Computed values

formula & symmetry & case & functional & remark & result \\
\hline
Bi$_2$NbVO$_8$ & No. 119 & (100) facet, 3.7 Å film & r2SCAN & - & mean distance to the nearest neighbour 1.855 Å; distance between the film's outermost nuclei 2.743 Å; shortest distance between two atoms 1.714 Å \\
ScNbGa$_2$ & No. 123 & (110) facet, 10.2 Å film & PBEsol & - & mean distance to the nearest neighbour 2.812 Å; distance between the film's outermost nuclei 8.544 Å; shortest distance between two atoms 2.724 Å \\
monoclinic LiYO$_2$ & No. 14 & (010) facet, 15.2 Å film & PBEsol & - & mean distance to the nearest neighbour 1.968 Å; distance between the film's outermost nuclei 13.41 Å; shortest distance between two atoms 1.828 Å \\
RuPdGe$_2$ & No. 4 & (100) facet, 4.8 Å film & PBEsol & - & mean distance to the nearest neighbour 2.472 Å; distance between the film's outermost nuclei 2.984 Å; shortest distance between two atoms 2.464 Å \\
TaSe$_2$ (tantalum diselenide) & No. 194 & 2D form, 1 layer & PBE+D3(BJ) & - & mean distance to the nearest neighbour 2.602 Å; height between the outermost atoms 3.364 Å; lattice constant a 3.438 Å \\
Al$_8$Te$_4$SeS$_3$ & - & 2D form & r2SCAN & - & mean distance to the nearest neighbour 2.499 Å; height between the outermost atoms 5.016 Å; lattice constant a 7.718 Å; mean distance from Se to its 3 nearest neighbours 2.511 Å; mean distance from S to its 3 nearest neighbours 2.394 Å \\
MnNiSe$_2$ & No. 160 & 2D form, 1 layer & rev-vdW-DF2 & - & mean distance to the nearest neighbour 2.357 Å; height between the outermost atoms 3.311 Å; lattice constant a 3.817 Å \\
A-type scandium oxide & - & (0001) facet, 16.6 Å film & PBEsol & - & mean distance to the nearest neighbour 2.098 Å; distance between the film's outermost nuclei 15.14 Å; shortest distance between two atoms 2.020 Å \\
ordered Sn$_{0.5}$Ge$_{0.5}$O$_2$ & - & (100) slab, about 10 Å thick ({110} on the underlying tetragonal axes), with Te for the outermost O & PBEsol & - & mean distance to the nearest neighbour 2.047 Å; height between the outermost atoms 11.58 Å; distance from a replaced site to the nearest atom of the rest of the film 2.892 Å \\
InAl2SbAs2 & Imm2 & (100) surface, 10.5 Å film & r2SCAN & - & mean distance to the nearest neighbour 2.514 Å; distance between the film's outermost nuclei 9.394 Å; shortest distance between two atoms 2.410 Å \\
AlWCN & No. 156 & (11$\bar{2}$0) facet, 9.4 Å film & PBE & - & mean distance to the nearest neighbour 1.932 Å; distance between the film's outermost nuclei 8.095 Å; shortest distance between two atoms 1.837 Å \\
MgGeP2 & Pna21 & (010) surface, 16.3 Å film & r2SCAN & - & mean distance to the nearest neighbour 2.350 Å; distance between the film's outermost nuclei 14.95 Å; shortest distance between two atoms 2.184 Å \\
HfTaN2 & P-6m2 & (11-20) surface, 9.0 Å film & r2SCAN & - & mean distance to the nearest neighbour 2.131 Å; distance between the film's outermost nuclei 7.576 Å; shortest distance between two atoms 2.003 Å \\
BaCr$_2$As$_2$ & No. 139 & (101) facet, 11.5 Å film & PBEsol & not the ground state & mean distance to the nearest neighbour 2.586 Å; distance between the film's outermost nuclei 10.35 Å; shortest distance between two atoms 2.391 Å \\
Sr$_2$HfTiO$_6$ & No. 87 & (100) facet, 5.7 Å film & PBE & - & mean distance to the nearest neighbour 2.027 Å; distance between the film's outermost nuclei 4.783 Å; shortest distance between two atoms 1.772 Å \\
zinc-blende InP & F-43m & (110) surface, 12.6 Å film & PBE & - & mean distance to the nearest neighbour 2.555 Å; distance between the film's outermost nuclei 10.99 Å; shortest distance between two atoms 2.536 Å \\
YMnAl & P4/nmm & (100) surface, 6.3 Å film & PBEsol & - & mean distance to the nearest neighbour 2.566 Å; distance between the film's outermost nuclei 4.335 Å; shortest distance between two atoms 2.382 Å \\
SnGeSiN$_4$ & No. 11 & (010) facet, 7.8 Å film & PBEsol & - & mean distance to the nearest neighbour 1.778 Å; distance between the film's outermost nuclei 6.809 Å; shortest distance between two atoms 1.628 Å \\
cristobalite-like germanium diselenide & No. 122 & (110) facet, 14.3 Å film & PBEsol & - & mean distance to the nearest neighbour 2.333 Å; distance between the film's outermost nuclei 14.17 Å; shortest distance between two atoms 2.166 Å \\
ordered In$_{0.2}$Al$_{0.8}$Sb & No. 44 & (100) facet, 6.7 Å film & PBE & - & mean distance to the nearest neighbour 2.708 Å; distance between the film's outermost nuclei 5.227 Å; shortest distance between two atoms 2.675 Å \\
HfMoN$_2$ & No. 187 & (11$\bar{2}$0) facet, 5.9 Å film & PBE & - & mean distance to the nearest neighbour 2.093 Å; distance between the film's outermost nuclei 4.583 Å; shortest distance between two atoms 2.014 Å \\
Al$_3$P$_2$As & No. 119 & (100) facet, 3.9 Å film & PBE & - & mean distance to the nearest neighbour 2.329 Å; distance between the film's outermost nuclei 2.742 Å; shortest distance between two atoms 2.302 Å \\
CV$_2$ & No. 60 & (010) facet, 11.4 Å film & PBEsol & - & mean distance to the nearest neighbour 1.965 Å; distance between the film's outermost nuclei 9.803 Å; shortest distance between two atoms 1.917 Å \\
theta-tantalum nitride & No. 187 & (11$\bar{2}$0) facet, 5.9 Å film & PBEsol & - & mean distance to the nearest neighbour 2.102 Å; distance between the film's outermost nuclei 4.179 Å; shortest distance between two atoms 2.045 Å \\